Calculated properties

OFR2 run on BGa₃P₄ (space group P-4m2), +0.75% (001) biaxial strain finished: cell volume per atom = 17.9 A^3/atom
SevenNet-0 (machine-learned potential) run on Ag₆CuIn₄Ni (space group Cm) finished: cell volume per atom = 18.3 A^3/atom
DFT-r2SCAN run on Mg4SrEr (space group I-4m2) finished: cell volume per atom = 28.4 A^3/atom
rSCAN run on Cu₃Hf (space group Pm-3m) finished: cell volume per atom = 14.4 A^3/atom
DFT-HSE06 run on Au₂CoCuSn₂ (space group Immm), -1.5% axial strain in the [100] direction (remark: not the ground state; doubtful) finished: cell volume per atom = 18.3 A^3/atom
DFT (LDA) run on GeKP (space group P3m1) finished: cell volume per atom = 23.7 A^3/atom
DFT-HSE06 run on CdMg₂S₃SeZn (space group Pm) finished: cell volume per atom = 23.5 A^3/atom
HISS run on HfMo₄Sc (space group F-43m), P = 5 GPa finished: cell volume per atom = 17.3 A^3/atom
optB88-vdW run on Pd2Ag2Al (space group I4/mmm) finished: cell volume per atom = 15.8 A^3/atom
DFT-PBEsol run on Cu₂HgSe₂Te₂Zr (space group Fmm2), -1% (100) biaxial strain finished: cell volume per atom = 26.1 A^3/atom
DFT-r2SCAN run on AlAsInP (space group P3m1) finished: cell volume per atom = 24.3 A^3/atom
PBEsol+U run on titanium orthosilicate (space group P6₃mc) finished: cell volume per atom = 21.0 A^3/atom